At the r²SCAN level, SrNb4O6 [P4/mmm] shows a spectral width of the hyperbolic region of 0.10 eV, a chroma of 11, a CIE 1976 lightness (L*) of 71, a red–green coordinate a* of -3, a b* (yellowness/blueness) of 11 and a minimum ħω_p over polarizations of 0.62 eV. According to r²SCAN, Hg2SnSiAs4 [I-4] has a spectral width of the hyperbolic region of 0.00 eV, a chroma of 5, a CIE 1976 lightness (L*) of 70, a red–green coordinate a* of 5, a b* (yellowness/blueness) of -2 and an α$_{sol}$ (flat surface) of 57 %. According to r²SCAN, V$_4$C$_3$ [Cmmm, no. 65] has a spectral width of the hyperbolic region of 0.00 eV, a chroma of 6, a CIE 1976 lightness (L*) of 79, a red–green coordinate a* of -1, a b* (yellowness/blueness) of 5.9 and a minimum ħω_p over polarizations of 3.07 eV. At the r²SCAN level, HfNi5 [F-43m] shows a spectral width of the hyperbolic region of 0.00 eV, a chroma of 8, a CIE 1976 lightness (L*) of 83, a red–green coordinate a* of 0.00, a b* (yellowness/blueness) of 8 and a minimum ħω_p over polarizations of 2.86 eV. At the r²SCAN level, Sr$_2$Ni$_3$Ge$_5$ [Ibam, no. 72] shows a spectral width of the hyperbolic region of 0.00 eV, a chroma of 8, a CIE 1976 lightness (L*) of 73.9, a red–green coordinate a* of 3, a b* (yellowness/blueness) of 7 and a minimum ħω_p over polarizations of 3.34 eV. According to r2SCAN+rVV10, Sc$_4$O [I4$_1$/amd, no. 141] has a spectral width of the hyperbolic region of 0.00 eV, a chroma of 6, a CIE 1976 lightness (L*) of 75, a red–green coordinate a* of 1, a b* (yellowness/blueness) of 6 and a minimum ħω_p over polarizations of 1.62 eV. According to r²SCAN, Ca4Au5Ge3 [P-6m2] has a spectral width of the hyperbolic region of 0.18 eV, a chroma of 1, a CIE 1976 lightness (L*) of 73, a red–green coordinate a* of 1, a b* (yellowness/blueness) of -1 and a minimum ħω_p over polarizations of 2.84 eV. According to r²SCAN, CaMg4Ir [Pmma] has a spectral width of the hyperbolic region of 0.00 eV, a chroma of 8, a CIE 1976 lightness (L*) of 81, a red–green coordinate a* of 5, a b* (yellowness/blueness) of 6 and a minimum ħω_p over polarizations of 3.09 eV.